We ran HISS on dangling bond on a germanium atom with two Ge and one O nearest neighbors, in the vicinity of the HfO₂/Ge(001) interface (0.4 Å into the Ge from interface 2, the lower (001) face of Ge against HfO2, total charge 0, reaction: Ge• + H2O → Ge-OH + H) (remark: one path at one site in one model; the start was held apart, and is no minimum; the released atom ends up bonded, not free; may include a change elsewhere in the stack; the path dips below its start; not checked against measurements) and found that its IS energy referenced to the separated reactants, neutral dangling bond and gas-phase H₂O is 0.07 eV.